Calculated properties

CdB₂GeO₆ in R3̄ / r2SCAN (remark: without LO-TO splitting) / highest-frequency Γ mode without LO–TO splitting 1233 cm⁻¹
MoReS₃Te in P3m1 / optPBE-vdW / wavenumber of the lowest-lying optical phonon at the Brillouin zone centre (negative if imaginary) 18.81 cm⁻¹
gallium monoxide in Immm, P = 4 GPa / HSE06 / calculated smallest direct gap 3.403 eV
CuLaAs in P6₃/mmc / HISS / single-crystal elastic constant C33 136.7 GPa / single-crystal elastic constant C44 61.38 GPa / isotropic Poisson ratio (VRH) 0.226 / vL (polycrystal) 4.939 km/s / shear sound speed (polycrystalline) 2.938 km/s / elastic Debye temperature θD 348.4 K
NiRh2 in I4/mmm / PET-OMat-S (machine-learned potential) / V/N 13.0 Å³/atom
ordered LiSrP₀.₅As₀.₅ in P6̄m2 / PET-OMat-S (machine-learned potential) / E_f -1.01 eV atom⁻¹
IrCuAl2 in P-6m2, on the lattice of NiCuAl2 / r2SCAN / electronic density of states near the Fermi level (within about 0.2 eV) 0.463 states/eV per atom / orientationally averaged unscreened plasma frequency 6.935 eV / basal-plane Drude plasma energy ħω_p 6.033 eV / c-axis unscreened plasma energy 8.455 eV / product of resistivity and electron mean free path, averaged over directions 8.307 10⁻¹⁶ Ω m² / resistivity–mean free path product in the basal plane 9.397 10⁻¹⁶ Ω m²
ZnPt2In in Pmm2 / AM05 / electronic density of states near the Fermi level (within about 0.2 eV) 0.267 states/eV per atom / ⟨vF⟩ 10.56 10⁵ m/s
AgFrF₅ in C2/m, +2% biaxial strain in (010), no Poisson relaxation / HISS / calculated VBM–CBM gap 0.00 eV
MgPb₃Se₂Te₂ in R3m, constrained to the Pb₃CdSe₂Te₂ lattice / HSE06 / wavenumber of the lowest-lying optical phonon at the Brillouin zone centre (negative if imaginary) 34.07 cm⁻¹
ordered In₀.₅Ga₀.₅AsO₄ in C2 / LDA (remark: doubtful) / hole effective mass mh* harmonically averaged over directions 4.010 m_e
beta-germanium nitride in P6₃/m, ε_biax = -2% in the (101̄0) plane / r2SCAN / strain energy per atom 11.68 meV per atom / mean in-plane stress (negative in compression) -7.727 GPa